compound & case & functional & remark & energy relative to the wurtzite phase [meV per formula unit] \\
\hline
zinc blende ZnS with Mg on 50% of the cation sites & stress-free, one quasi-random Zn24Mg24S48 cell & r2SCAN+rVV10 & not checked against measurements & 4.6 \\
yttrium-doped zinc blende ZnO, 12.5% of cation sites, with vacancy compensation on 6.25% of cation sites & unstressed, disorder represented by a single Zn$_{39}$Y$_6$O$_{48}$ quasirandom cell & HSE06 on r2SCAN+rVV10 geometries & not checked against measurements & 21.2 \\
ZnO with dual cation substitution by Na (8.33%) and Ga (8.33%) in the layered-hexagonal (h-BN-type) phase, layers held planar & unstressed, disorder represented by a single Zn$_{40}$Na$_4$Ga$_4$O$_{48}$ quasirandom cell & r2SCAN+rVV10 & not checked against measurements & 66.7 \\
zinc blende BeO with Zn on 41.7% of the cation sites & stress-free, one quasi-random Be28Zn20O48 cell & HSE06 on r2SCAN+rVV10 geometries & not checked against measurements & -10.6 \\